Compound; Space group; System; Theory; Remark; Result
Y8C3N; No. 166; -; HSE06; -; enthalpy of formation -0.6 eV atom⁻¹
BiSrLi(100) surface; No. 62; 12.1 Å slab; WC; doubtful: it includes the strain energy of another functional's geometry; surface formation energy 0.9 J m⁻²
Z-phase CrNbN; -; In at the Cr position (In_Cr), 1 of 8 replaced; HSE06; -; mean density of states in a window of roughly ±0.4 eV centred on EF 0.306 states/eV per atom
AuRbSeS2(110) surface; No. 15; 10.9 Å slab; r²SCAN; -; surface formation energy 0.2 J m⁻²
MgInAlTe4; I-4; -; r²SCAN; -; "unit-cell edge length a 6.236 Å; c 12.34 Å"
La2AgCu; Pmc21; (110) surface, 7.3 Å film; r²SCAN; -; surface formation energy 1.1 J m⁻²
Ti6VMoC4; R3m; neutral C vacancy (next to 6 Ti), 24-atom cell, from the pure elements; HSE06; doubtful: it includes the strain energy of another functional's geometry; E_f 3.0 eV
BaGeAs2O8; No. 12; neutral vacancy on the As sublattice (V_As), 36-atom supercell, elemental reference states; r²SCAN; doubtful: two programs disagree under PBEsol; E_f 9.4 eV
PdIr2Si2(100) surface; No. 127; 7.0 Å slab; HSEsol+SOC; -; work function φ 5.1 eV
Al3Rh2Nb; -; slab cut parallel to the (110) plane, thickness: approx. 8 Å, indexing: ordered cell; AM05; -; work function φ 4.3 eV
AlHf2(100) surface; No. 140; 6.8 Å slab; PBEsol; -; mean density of states in a window of roughly ±0.2 eV centred on EF 0.862 states/eV per atom
FeSeS; No. 14; -; PBEsol; without LO-TO splitting; highest-frequency Γ mode without LO–TO splitting 421 cm-1